DFT results

Crystal; Symmetry; System; Functional; Remark; Result
aqueous cleavage of the Si-H bond of Si(SiH3)3-H (a cluster model of silicon) by water (helped by ethylenediamine); -; with 3 extra explicit water molecules and 1 M etchant, via an associative route; ωB97M-V/C-PCM//B3LYP-D4; this method missed its lab check; "free energy of the pre-reaction complex with respect to the isolated reactants at 25 °C 29.1 kJ/mol; ΔG‡(TS1) vs. separated reactants (Si–O formation, 25 °C) 70.7 kJ/mol; Gibbs energy of the addition intermediate at 25 °C measured from the isolated reactants 58.4 kJ/mol; ΔG_TS2 (Si-H breaking + H transfer, T = 25 °C, relative to the free reactants) 91.3 kJ/mol; ΔG(separated reactants → product complex) at 25 °C -19.6 kJ/mol"
(100) germanium with a 2×1 dimer reconstruction and every dimer atom singly Cl-terminated; -; etch step (*Ge)2(*GeCl)GeCl + H2O(g) + H2O(g) → (*Ge)2(*GeCl)Ge(OH) + HCl(g) + H2O(g) (H2O replacing Cl, with a second H2O as the proton's relay), simulation box with 1.28 nm² in-plane area; r2SCAN+rVV10; its k-points omit Γ, so the gap may be too wide; "energy of the highest occupied state of the initial slab, referenced to vacuum -6.41 eV; slab LUMO energy vs. vacuum before the reaction step -5.10 eV; slab HOMO energy vs. vacuum after reaction, with any gas-phase product removed -6.32 eV; vacuum-aligned lowest unoccupied level of the product slab, free of gaseous products -4.99 eV"
hydroxylated m-ZrO₂(-111) slab carrying 4.5 bridging OH per nm²; -; reaction O-H* + Ru(PhEt)(Et-chd) → O-Ru(Et-chd)(PhEt·H)* (Ru(PhEt)(Et-chd) = (1-ethyl-1,4-cyclohexadiene)(ethylbenzene)ruthenium), 1.33 nm² of surface per supercell; rev-vdW-DF2//r2SCAN+rVV10; "r2SCAN+rVV10 missed its lab check on barriers; a higher saddle may lie on the way; a lower path may exist"; "Ea from the adsorbed state 2.16 eV; ΔE‡ relative to the separated reactants 1.28 eV"
amorphous In-Ga-Zn-O (In:Ga:Zn = 3:1:1); -; "O atom (bonded to 3 In and 1 Ga; 3.89 Å from the defect) at an O vacancy (charge +2; the missing O was bonded to 2 In and 2 Zn; nearest metals In at 2.0 Å, Zn at 2.3 Å, Zn at 2.3 Å, In at 3.0 Å and Zn at 3.4 Å)"; HSE06 on r2SCAN geometries; "such values missed their lab check; a learned potential made the glass; includes a lasting rearrangement of the glass"; ¹⁷O quadrupole coupling constant (C_Q) -3.03 MHz
bare Ru(0001) slab; -; "reaction RuO4 → RuO3* + O* at a full inhibitor layer of butanal (bound by butanal → C4H7O* + ½ H2; 3.8 per nm²), less one molecule per cell,, 1.57 nm² of surface per supercell"; optB88-vdW//r2SCAN+rVV10; "not checked against measurements; from a constrained structure, not a true saddle; its electronic state is in doubt; the inhibitors move aside, over an unknown barrier"; "ΔE‡ relative to the separated reactants -3.90 eV; change in transition-state energy on inhibition, inhibited minus uninhibited, most favourable site on each surface 0.66 eV"
the reaction CHNC(CH3)NC* → CH3C(N)NC* + CH* on Al/Co-terminated CoAl(110); -; -; r2SCAN+rVV10//rev-vdW-DF2; "not checked against measurements; the energy of spin polarization is rev-vdW-DF2's; the program warned about an electronic state; the slab's lower magnetic state isn't used"; reaction energy with each species adsorbed separately -0.65 eV
a free-standing (001) film of 3 cation layers cut from rutile (P42/mnm) SnO2; -; bare; r2SCAN+rVV10; "not checked against measurements; the k-mesh can miss a band edge"; electron affinity (EA) based on the bulk conduction band edge, averaged over the top and bottom surfaces 5.14 eV
monoclinic indium gallium zinc oxide InGaZnO₄; #10; hydrogen-fluorine pair (Hᵢ–Fᵢ), Ga and Zn ordered in rows, charge +1, spin 1/2, about C1 symmetry, nucleus: Zn with 4 O at 1.96 to 2.02 Å, 2.02 Å from the atom with the most spin; HSE06; "a lower, rearranged state exists; the isotropic part lacks core polarization"; "isotropic hyperfine coupling constant of ⁶⁷Zn -12.2 MHz; axial hyperfine parameter b(⁶⁷Zn) (where A∥ = a + 2b) -0.96 MHz"
gas-phase dissociative electron attachment e⁻ + IrMe(CO)4 → Ir(CO)4 + CH3⁻; -; -; ωB97M-V//ωB97X-D3(BJ); not checked against measurements; minimum energy thermochemically required for the reaction at 0 K 2.32 eV
hydrogenated amorphous silicon carbide (SiC:H) with 42% H (modelled as Si40C44H60); -; reaction Si-CH3 + HCl → Si-Cl + CH4 of one molecule with one Si-CH3 bond, at one 1.89 Å bond picked for a low product, with the attacked Si bonded to 4 C, and the leaving C to 3 H and 1 Si at angles of 104°, 109° and 122° to the bond; r2SCAN+rVV10; "not checked against measurements; the glass is a bond-switching model"; energy of the pre-reaction complex relative to the gas-phase molecule and the bare glass -0.34 eV
MoF₃(ads) on Mo₃Si(110) with Si termination; -; -; rev-vdW-DF2; -; "nearest-neighbor distance from adsorbate Mo to surface Mo 2.45 Å; minimum adsorbate–surface Mo–Si distance 2.56 Å; minimum adsorbate–surface F–Si distance 1.74 Å; longest intra-adsorbate Mo-F bond length 2.24 Å"
t-Hf₀.₇₅Zr₀.₂₅O₂:Sr (P42/nmc) with 6.25% Sr on the cation sublattice and 3.12% charge-compensating V_O on the O sublattice; -; fully relaxed Hf₂₃Zr₇Sr₂O₆₂ supercell, one special quasi-random structure; PBEsol; "not checked against measurements; the tetragonal cell is distorted, and is tetragonal only on average"; direction-averaged optical permittivity 5.11
hydroxylated m-HfO₂(-111) (2.3 terminal OH/nm², 2.3 bridging OH/nm²); -; tetrakis(dimethylamido)hafnium adsorbed, 1.31 nm² supercell, gas pressure 10 Pa; transition-state theory on HSE06-D3(BJ)//r2SCAN+rVV10; not checked against measurements; log10 of the equilibrium site occupancy (fraction of sites) by the intact molecule at 250 °C, neglecting reactions 0.0
4H-SiC; #186; hydrogen-arsenic pair (Hᵢ–As_{Si}), 4H polytype, charge 0, Cs symmetry, local vibrational mode: the 2nd highest of 3; HSE06 at r2SCAN's lattice; -; ν_harm 1476 1/cm
SiCl₃ adsorbed on the W (110) facet; -; -; optB88-vdW//rev-vdW-DF2; "the same calculation in rev-vdW-DF2 missed its lab check; some starts fell apart, so it may be short-lived"; formation energy referenced to gas-phase HCl, SiH₄ and H₂ -4.47 eV
macedonite (PbTiO₃); -; cobalt at an interstitial site (Coᵢ), optimal growth conditions for doping, Co at 0 eV on a chemical-potential scale where the pure element is 0; r2SCAN with HSE06 band edges; "a lower state may be missing; not checked against measurements"; "formation energy in the +3 charge state with the Fermi level at the valence band maximum -2.77 eV; formation energy in the +2 charge state with the Fermi level at the valence band maximum -2.03 eV; formation energy in the +1 charge state with the Fermi level at the valence band maximum -0.31 eV; formation energy with the Fermi level at midgap 1.02 eV"